Computed values

When Rh₃Si₇ (rhodium silicide) in Im3̄m, cubic is calculated with DFT-r2SCAN, the mean Rh Bader volume is 18.1 Å^3 and the mean Si Bader volume is 13.0 Å^3.

We ran DFT-r2SCAN on La₂LuRhO₆ (lanthanum lutetium rhodium oxide) in P2₁/c, monoclinic and found that its Vzz at the La nucleus is -12.3 ×10²¹ V/m², its η of the EFG at La is 0.20, its magnitude of e²qQ/h at the La site is 61.1 MHz, its highest La NQR frequency is 13.1 MHz, its Vzz at the Lu nucleus is 2.10 ×10²¹ V/m² and its η of the EFG at Lu is 0.75.

We ran r2SCAN+U+rVV10 on CoSb2O3I2 in P-1 and found that its shortest Co–O bond length is 1.98 Å, its shortest Sb–O bond length is 2.02 Å, its shortest Co–I bond length is 2.67 Å and its shortest Sb–I bond length is 3.12 Å.

When Ba₃Ti₂VO₉ (barium titanium vanadium oxide) in C2/m, monoclinic is calculated with r2SCAN+U, the K/μ is 1.40, the longitudinal sound velocity is 7.04 km s⁻¹, the transverse sound velocity is 4.26 km s⁻¹, the average acoustic velocity is 4.71 km s⁻¹, the Debye temperature is 601 K and the lower limit of lattice thermal conductivity is 1.6 W m⁻¹ K⁻¹.